First-principles data

PBEsol+D3(BJ) predicts that a (010) slab of Ag1 Ga1 Se3 Zn1 (#8) (4.0 Å film) (remark: doubtful: it includes the strain energy of another functional's geometry) has a surface energy of 0.58 J/m2.
HSE06 gives a (110) slab of Co1 Fe5 Pt4 (#47) (6.5 Å film) (remark: doubtful: it includes the strain energy of another functional's geometry) a surface energy of 1.80 J/m2.
r2SCAN+SOC predicts that a (110) slab of Ag1 Sc4 Zn5 (#123) (9.3 Å film) (remark: doubtful: it includes the strain energy of another functional's geometry) has a surface energy of 1.28 J/m2.
MEAM (force field) predicts that a (100) slab of Co1 Ti2 (#140) (11.6 Å film) has a surface energy of 2.36 J/m2.
HSE06 predicts that the (100) surface of Th2Pd2In (P4/mbm) (15.6 Å film) (remark: doubtful: it includes the strain energy of another functional's geometry) has a surface energy of 1.56 J/m2.
r²SCAN predicts that a (100) slab of Li3 Nb1 O4 (#139) (4.1 Å film) has a surface energy of 0.50 J/m2.
HISS predicts that a (100) slab of Bi1 Ti2 (#139) (6.1 Å film) (remark: doubtful: it includes the strain energy of another functional's geometry) has a surface energy of 1.40 J/m2.
GGA-PBEsol predicts that a (100) slab of Ni2 Si1 Sr1 (#59) (4.0 Å film) has a surface energy of 1.41 J/m2.
r2SCAN+D3(BJ)-ATM predicts that the (10-10) surface of YPd2Si (P63/mmc) (14.7 Å film) has a surface energy of 1.92 J/m2.
HSE06 predicts that a (10-10) slab of Cr1 K1 S2 (#164) (12.4 Å film) has a surface energy of 0.45 J/m2.
BEEF-vdW gives the (10-10) surface of TiNiSi (P-62m) (10.5 Å film) (remark: doubtful: it includes the strain energy of another functional's geometry) a surface energy of 2.62 J/m2.
r²SCAN gives a (001) slab of O5 Ti4 (#87) (4.1 Å film) a surface energy of 0.99 J/m2.
TM predicts that a (100) slab of B2 C1 Rh2 Y1 (#139) (9.4 Å film) (remark: doubtful: it includes the strain energy of another functional's geometry) has a surface energy of 2.26 J/m2.
r²SCAN predicts that a (001) slab of Ge2 Nb1 Sc2 Ta1 (#115) (14.7 Å film) has a surface energy of 1.09 J/m2.
GGA-PBEsol predicts that a (110) slab of Ag3 Au1 Y2 (#99) (7.8 Å film) has a surface energy of 1.08 J/m2.
SevenNet-0 (machine-learned potential) predicts that a (11-20) slab of Co3 Fe1 Ni2 (#156) (7.4 Å film) has a surface energy of 2.14 J/m2.
HSE06 predicts that a (100) slab of Ag3 Sn1 (#139) (4.2 Å film) (remark: doubtful: it includes the strain energy of another functional's geometry) has a surface energy of 0.72 J/m2.
HSE06 gives the (100) surface of CaRh2GeP (I4mm) (4.0 Å film) (remark: doubtful: it includes the strain energy of another functional's geometry) a surface energy of 1.38 J/m2.
MACE-MPA-0 (machine-learned potential) gives the (11-20) surface of LaCuS2 (P3m1) (8.1 Å film) a surface energy of 0.48 J/m2.
HSE03+SOC gives a (110) slab of Br4 F2 Rb2 Ta1 (#12) (11.9 Å film) (remark: doubtful: it includes the strain energy of another functional's geometry) a surface energy of 0.04 J/m2.
r2SCAN+SOC predicts that a (100) slab of B1 La1 N1 Pt1 (#129) (7.6 Å film) (remark: doubtful: it includes the strain energy of another functional's geometry) has a surface energy of 1.68 J/m2.
BEEF-vdW predicts that a (10-11) slab of Pt3 Zn2 (#166) (9.7 Å film) (remark: doubtful: it includes the strain energy of another functional's geometry) has a surface energy of 1.51 J/m2.
r²SCAN gives a (100) slab of Al2 B1 Ga1 N4 (#82) (8.5 Å film) (remark: doubtful: a missing or small moment may come from starting with too little spin, or none) a surface energy of 5.01 J/m2.
r2SCAN+SOC predicts that a (010) slab of Hf1 Nb11 (#65) (20.9 Å film) (remark: doubtful: it includes the strain energy of another functional's geometry) has a surface energy of 2.23 J/m2.
GGA-PBEsol predicts that a (110) slab of I3 In1 Sn1 (#12) (8.6 Å film) has a surface energy of 0.15 J/m2.
GGA-PBEsol gives a (11-20) slab of Ni2 Ru5 (#166) (4.0 Å film) a surface energy of 2.98 J/m2.
r²SCAN gives a (100) slab of Ag1 Ge1 In1 O4 (#82) (5.4 Å film) a surface energy of 0.85 J/m2.
LDA predicts that a (110) slab of Mg1 Ni2 Sb1 (#225) (10.8 Å film) (remark: doubtful: it includes the strain energy of another functional's geometry) has a surface energy of 1.01 J/m2.
LDA predicts that the (010) surface of Ga2SeTe2 (Cc) (10.5 Å film) (remark: doubtful: it includes the strain energy of another functional's geometry) has a surface energy of 0.48 J/m2.
GGA-PBEsol gives a (10-11) slab of Al7 Ta6 (#166) (8.7 Å film) a surface energy of 2.19 J/m2.
r²SCAN gives a (10-10) slab of Ba1 Ca3 Pd1 (#194) (14.1 Å film) a surface energy of 0.39 J/m2.
WC predicts that a (010) slab of Al2 Mo1 Ti1 (#44) (12.6 Å film) (remark: doubtful: it includes the strain energy of another functional's geometry) has a surface energy of 2.08 J/m2.